First-principles data

Within r2SCAN+rVV10 on rev-vdW-DF2 geometries, an ordered monolayer of the alcohol C12H26O (R-OH → RO* + H*, R = dodecyl, H* on a surface anion) on clean RuO2(110) surface (coverage 3.4 molecules nm⁻², 2 per surface cell) (remark: this kind of calculation missed its lab check; r2SCAN+rVV10's magnetism here may be an artefact; such changes were mostly too negative; without spin, though the layer may be magnetic) is found to have a change in work function on coating of -0.58 eV.

Within HSE06, rhodium in an interstitial position in wurtzite GaN (charge +2, spin 1/2, about Cs symmetry, nucleus: Rh with 6 N at 2.15 to 2.41 Å and 6 Ga at 2.29 to 2.72 Å, part of the defect and with the most spin) (remark: transition-metal guests' couplings missed their lab check; the orbital term is left out, and may be large) is found to have an isotropic ¹⁰³Rh hyperfine coupling a of 38.2 MHz and an axial ¹⁰³Rh hyperfine coupling b (A∥ = a + 2b) of -21.5 MHz.

An ordered monolayer of the sulfonic acid C6H6O3S (R-SO3H → RSO3* + ½ H2, R = phenyl) on bare Ru(0001) was studied in rev-vdW-DF2 (remark: not checked against measurements; a small difference, which magnifies errors), where its reaction energy per added molecule (on going from 3.17 to 3.97 per nm², negative if favourable) equals -2.7 eV and its reaction energy per added molecule (on going from 3.97 to 4.54 per nm², negative if favourable) equals -2.3 eV.

Gallium substituting for zirconium complexed with germanium substituting for zirconium in monoclinic ZrO2 (space group P2_1/c) (charge -1, atom: Ga with 5 O at 1.92 to 2.07 Å, part of the defect) was studied in HSE06 ΔSCF on r2SCAN geometries (remark: such values missed their lab check, which had only other elements), where its core-level Ga 2p binding-energy shift (relative to Ga on Zr's site at charge -1) equals 0.01 eV.

Within rev-vdW-DF2//r2SCAN+rVV10, the reaction Ti(HCOO)4* → Ti vacancy + Ti(HCOO)4(g) at a top Ti atom (originally bonded to 4 O and 2 F) on fluorinated anatase TiO2(101), with 10.3 F per nm² (1.16 nm² cell) (remark: not checked against measurements) is found to have a desorption energy of the etch product of 3.04 eV.

Bismuth substituting for aluminum in Al7BN8 (space group Cm) (chemically ordered alloy, 4b site, 4 N neighbors, mean bond length 1.88 Å) was studied in r2SCAN with HSE06 band edges (remark: such peaks were too low in GaN), where its emission peak if radiative (electron capture at charge +1) equals 2.23 eV.

Within PBEsol ΔSCF on r2SCAN+rVV10 geometries, an O atom (in C6H5CoO; bonded to C) of the adsorbed product of the step CoCp(CO)2 → Co(C5H5)(CO)* + CO* on clean (111) surface of palladium (areal coverage of 0.95 per square nanometer) (remark: its lab check passed, but had no case like this; may be in another magnetic state; the product may have lower forms) is found to have a core-level O 1s binding energy (from the Fermi level, calibrated to one measured line) of 531.18 eV.

Zr(OH)4(H2O)2 + C6H15NO3 = Zr(C6H12NO3)(OH)(H2O) + 4 H2O (aqueous) (ligand, in any protonation state: triethanolamine) was studied in r2SCAN-D4/SMD//B3LYP-D4 with no outer waters (remark: not checked against measurements, and ωB97M-V/SMD's mean absolute error on binding constants is 9.3 log units), where its log10 of the equilibrium constant at 25 °C equals 7.2.